aluminum monoxycarbide in P-6m2, no. 187
functional: MACE-MPA-0 (machine-learned potential)
V/N: 11.0 Å³ per atom